Simulation summary

* Ta2NbAl2, (100)-oriented slab, about 14 Å thick (on the ordered crystal's own axes): PBEsol electronic DOS in a window of about ±0.2 eV centered on the Fermi energy 0.632 states/eV per atom
* Co2NiAl3 [P4/mmm], (101) surface, 10.7 Å film: EV93 electronic DOS in a window of about ±0.2 eV centered on the Fermi energy 0.748 states/eV per atom
* BaCoSi2, (100)-oriented slab, about 10 Å thick (on the ordered crystal's own axes): SOGGA electronic DOS in a window of about ±0.2 eV centered on the Fermi energy 0.820 states/eV per atom
* TiVW(100) slab [P4/nmm], 9.3 Å film: PBEsol electronic DOS in a window of about ±0.2 eV centered on the Fermi energy 1.157 states/eV per atom
* Mn2NiAl3(110) slab [P4/mmm], 7.8 Å film: MGGAC electronic DOS in a window of about ±0.2 eV centered on the Fermi energy 0.551 states/eV per atom, spin polarization near E_F -35.29 %, largest on-site spin moment 3.900 Bohr magnetons
* MgRuCoSi [F-43m], (110) surface, 12.3 Å film: PBEsol electronic DOS in a window of about ±0.2 eV centered on the Fermi energy 0.910 states/eV per atom
* Ni7GaAs2(100) slab [I4/mmm], 3.6 Å film: PBEsol (remark: doubtful: the cells may differ in a second way, such as a distortion that only some of them made, so their differences needn't come from the stated change) electronic DOS in a window of about ±0.2 eV centered on the Fermi energy 1.014 states/eV per atom
* CoGa2 [I4/mmm], (100) surface, 4.0 Å film: r²SCAN+rVV10 (remark: doubtful) electronic DOS in a window of about ±0.2 eV centered on the Fermi energy 0.710 states/eV per atom
* LuIrAl(10-10) slab [P-62m], 6.0 Å film: r²SCAN+SOC (remark: doubtful) electronic DOS in a window of about ±0.2 eV centered on the Fermi energy 0.501 states/eV per atom
* YScAsTe [R3m], (11-20) surface, 8.0 Å film: optPBE-vdW electronic DOS in a window of about ±0.2 eV centered on the Fermi energy 0.541 states/eV per atom
* FePt3Ni4(010) slab [Immm], 7.5 Å film: HSE06 electronic DOS in a window of about ±0.2 eV centered on the Fermi energy 0.268 states/eV per atom, spin polarization near E_F -16.07 %, largest on-site spin moment 3.687 Bohr magnetons
* V4Mo3(0001) slab [R-3m], 6.2 Å film: r²SCAN+SOC electronic DOS in a window of about ±0.2 eV centered on the Fermi energy 1.451 states/eV per atom
* Zr4Zn2S [C2/m], (100) surface, 13.3 Å film: HSE06 electronic DOS in a window of about ±0.2 eV centered on the Fermi energy 0.844 states/eV per atom
* Mg4La3 [I4/mmm], (001) surface, 16.5 Å film: r2SCAN electronic DOS in a window of about ±0.2 eV centered on the Fermi energy 1.149 states/eV per atom
* ZrPd5In4 [P4/mmm]: HSE06 electronic DOS in a window of about ±0.2 eV centered on the Fermi energy 0.302 states/eV per atom
* Ti2MoNi(110) slab [P4/mmm], 4.4 Å film: v2-sregTM electronic DOS in a window of about ±0.2 eV centered on the Fermi energy 1.169 states/eV per atom
* ordered Ba0.5Ca0.5Au [Fm-3m]: r2SCAN electronic DOS in a window of about ±0.2 eV centered on the Fermi energy 0.631 states/eV per atom, average band velocity magnitude at E_F 5.810 10⁵ m/s
* Pt5In2 [Cccm], (110) surface, 11.9 Å film: HSE06 electronic DOS in a window of about ±0.2 eV centered on the Fermi energy 0.347 states/eV per atom
* TiNiSb(110) slab [F-43m], 12.5 Å film: HSE06 electronic DOS in a window of about ±0.2 eV centered on the Fermi energy 0.391 states/eV per atom
* AuCuSn3(010) slab [P-1], 13.8 Å film: HSEsol electronic DOS in a window of about ±0.2 eV centered on the Fermi energy 0.378 states/eV per atom
* La3Bi7(010) slab [Cmmm], 13.1 Å film: r2SCAN electronic DOS in a window of about ±0.2 eV centered on the Fermi energy 0.516 states/eV per atom
* Cu4Al(001) slab [P21/m], 12.7 Å film: LDA electronic DOS in a window of about ±0.2 eV centered on the Fermi energy 0.359 states/eV per atom
* Y3CoTe(010) slab [P21/m], 9.7 Å film: LDA electronic DOS in a window of about ±0.2 eV centered on the Fermi energy 0.935 states/eV per atom
* VNiGe(001) slab [P21/m], 13.4 Å film: LDA electronic DOS in a window of about ±0.2 eV centered on the Fermi energy 0.785 states/eV per atom